Calculations on ZnCN2 (R-3m) with PET-OMAD-S (machine-learned potential) yield a formation energy per atom of -0.08 eV per atom.